Calculated properties

ZnAuNi₆N₂ (Fm-3m) by DFT-r2SCAN -> mean Bader atomic volume of nickel 10.1 Å³, mean Bader atomic volume of gold 18.1 Å³, mean Bader atomic volume of zinc 12.7 Å³, mean Bader atomic volume of nitrogen 7.7 Å³
V₂FeO₆ (P-1) by r²SCAN+U -> mean Bader atomic volume of iron 8.8 Å³, mean Bader atomic volume of vanadium 6.9 Å³, mean Bader atomic volume of oxygen 13.1 Å³